When the (21-30) facet of Nb2ReMn3 intermetallic (P6_3/mmc, #194) is calculated with DFT-r2SCAN, the WF is 3.92 eV.
When the (10-3) facet of Sc6GeS3 (P2_1/m, #11) is calculated with DFT-r2SCAN, the WF is 3.15 eV.